First-principles data

crystal; space group; case; functional; remark; mean phonon scattering rate at 2 THz due solely to defect-induced IFC changes [ns⁻¹]; mean phonon scattering rate at 3 THz due solely to defect-induced IFC changes [ns⁻¹]; mean phonon scattering rate at 4 THz due solely to defect-induced IFC changes [ns⁻¹]; mean phonon scattering rate at 6 THz due solely to defect-induced IFC changes [ns⁻¹]; mean phonon scattering rate at 8 THz due solely to defect-induced IFC changes [ns⁻¹]; mean phonon scattering rate at 12 THz due solely to defect-induced IFC changes [ns⁻¹]
3C-SiC; F-43m; Be on Si's site, charge -2, no free-carrier scattering, 1e20 defects/cm³; PBEsol (partly with r²SCAN force constants) + T-matrix and Boltzmann transport; "the same calculation in r2SCAN missed its lab check on dopants that give free carriers; the defect's scattering is probably a little low; the change in the bonds probably reaches beyond the atoms calculated"; 0.028; 0.16; 0.64; 6.4; 54; 88